Calculated properties

C27H20Br2O3 (P1) by r2SCAN+rVV10 => shear modulus 4.1 GPa, Young's modulus 11.1 GPa, Poisson ratio 0.35, density 1.68 g/cm³, hydrostatic bulk modulus 12.0 GPa, universal anisotropy index 2.1
Y3Co2Al7 (R-3m) by DFT-r2SCAN => nearest neighbours (Co–Al) 2.46 Å, nearest neighbours (Al–Al) 2.69 Å, nearest neighbours (Y–Co) 3.14 Å, nearest neighbours (Y–Al) 3.19 Å
Mg4NiCu2 (R-3m) by DFT-r2SCAN => elastic constant (C11) 110 GPa, elastic constant (C12) 55.7 GPa, elastic constant (C13) 41.3 GPa, elastic constant (C33) 100 GPa, elastic constant (C44) 33.4 GPa, elastic constant (C14) -3.7 GPa
CaLa2Sc (P4/mmm) by DFT-r2SCAN => mean interband ε2 from 800 to 2500 nm 34
CrAsTe (Pca21) by DFT-r2SCAN => site moments (Cr) 2.99 μB, site moments (As) -0.16 μB, site moments (Te) -0.08 μB
KH3Cl4 (R-3c) by DFT-r2SCAN => mean electron mass 0.47 electron masses
ZnGa3Al4 (Imm2) by DFT-r2SCAN => resistivity times mean free path along worst axis 10.2 ×10⁻¹⁶ Ω m²
Y3NiRh (P21/m) by DFT-r2SCAN => volume 23.0 Å³ per atom
Y4Ag3Al (P4/mmm) by DFT-r2SCAN => width of hyperbolic range 0.00 eV, mean interband ε2 from 800 to 2500 nm 33
BaRh3In2 (P6/mmm) by DFT-r2SCAN => bulk modulus 106 GPa
BaRuRhP2 (I-4m2) by DFT-r2SCAN => unscreened plasma energy of free electrons 3.49 eV, least unscreened plasma energy over polarisations 2.17 eV, lowest plasmon 13.60 eV, sunlight absorbed by an opaque piece 56 %, daylight through a 10 nm film 33 %, width of hyperbolic range 0.00 eV
HgIBr3 (C2/m) by r2SCAN+rVV10 => permittivity at 633 nm (ε1) 3.4, permittivity at 633 nm (ε2) 0.80
NaLi2Cl3 (I4/mmm) by DFT-r2SCAN => distance to the next valence band 0.00 eV
La3Cr4AmO12 (Pm) by r2SCAN+U => energy of formation -3.12 eV per atom
RbK2CeF8 (I-4m2) by DFT-r2SCAN => nearest neighbours (Ce–F) 2.27 Å, nearest neighbours (K–F) 2.72 Å, nearest neighbours (Rb–F) 2.79 Å
BaNi6Ga4 (P-6m2) by DFT-r2SCAN => field gradient Vzz (Ba) 5.81 ×10²¹ V/m², field gradient's asymmetry (Ba) 0.00, quadrupole coupling size (Ba) 33.2 MHz, highest NQR line (Ba) 16.6 MHz